Calculated properties

Q: What does PBEsol+DMFT give for In2PdPtLa in P4/nmm?
A: The largest lasting magnetic moment of any d shell in the paramagnetic regime is 0.014 μ_B, the max. d-shell μ_inst is 0.679 μ_B and the m*/m_band is 1.006.

Q: What does PBEsol+DMFT give for InRh2Fe in P4/mmm (P4/mmm-ordered, unlike-pair fraction 67%)?
A: The largest lasting magnetic moment of any d shell in the paramagnetic regime is 2.934 μ_B and the max. d-shell μ_inst is 3.064 μ_B.

Task: estimate the PBEsol+DMFT result for Co5Ti in F-43m.
Answer: largest lasting magnetic moment of any d shell in the paramagnetic regime 1.258 μ_B, max. d-shell μ_inst 1.733 μ_B and m*/m_band 2.415

Task: estimate the PBEsol+DMFT result for NiCr4InSe8 in F-43m (uniaxial strain ∥ [001]: +2.25%, transverse dimensions constant).
Answer: largest lasting magnetic moment of any d shell in the paramagnetic regime 3.276 μ_B and max. d-shell μ_inst 3.486 μ_B